Simulation summary

Q: What does DFT-PBEsol give for CdMg2CaN2I2 [Cmm2]?
A: The heat of formation is -0.68 eV atom⁻¹.

Task: estimate the DFT (LDA) result for the (110) surface of TiMo6 [C2/m] (8.6 Å film).
Answer: WF 4.56 eV

Task: estimate the DFT (LDA) result for MoTiS2Te2 [P3m1].
Answer: DOS near E_F (about ±0.4 eV) 0.468 states/eV per atom

Q: What does DFT-PBE give for P(N) in ZrN [P63/mmc] (5.56% P substitution) (remark: doubtful: the k-mesh, or the interpolation on it, may be too coarse)?
A: The DOS near E_F (about ±0.4 eV) is 0.382 states/eV per atom.